First-principles data

[r²SCAN+U] Rb8Mn4F19 in Pm-3m: theoretical density = 3.64 g/cc, E_hull (compound itself excluded from the hull) = 29 meV per atom
[r²SCAN+rVV10] K4WMoTc2O12 in I41/amd: formation energy from the elements = -2.16 eV per atom